Computed values

BLYP run on IrPd2Zn5(100) (I4/mmm, #139), t_film = 5.8 Å finished: vacuum work function = 3.97 eV
DFT-PBEsol run on Mg3Y3Pt2Al(10-10) (P-62m, #189), t_film = 12.9 Å finished: vacuum work function = 3.28 eV
DFT-HSE06 run on CaZn2AlSi(100) (I-4m2, #119), t_film = 10.0 Å finished: vacuum work function = 3.79 eV
DFT-PBEsol run on BaRuIrAs2, slab model of the (100) surface, approx. thickness 8 Å, Cu instead of the outermost Ru finished: vacuum work function = 3.57 eV
DFT (LDA) run on ZrSeTe, Va(Se)^0 in a sheet, 36 atoms per supercell (remark: doubtful) finished: vacuum work function = 5.06 eV
DFT-r2SCAN run on osmium ditelluride, slab model of the (010) surface, ~13 Å thick finished: vacuum work function = 4.84 eV
DFT-r2SCAN run on LaYIrGa(010) (Amm2, #38), t_film = 8.3 Å finished: vacuum work function = 2.76 eV
DFT-HSE06 run on Zr2RuGe2(100) (P4/mbm, #127), t_film = 12.9 Å finished: vacuum work function = 4.03 eV
DFT-HSE06 run on MoSi2-type Au2Al(101), t_film = 6.2 Å finished: vacuum work function = 4.52 eV
rMS-RPBEl run on Ti2FeIr (Fm-3m), (110) surface, 4.3 Å film (remark: doubtful) finished: vacuum work function = 4.17 eV
DFT-PBEsol run on ZrGe3(001) (Cmcm, #63), t_film = 11.5 Å finished: vacuum work function = 4.37 eV
DFT-r2SCAN run on RuCo2Cu(100) (I-4m2, #119), t_film = 5.3 Å finished: vacuum work function = 4.54 eV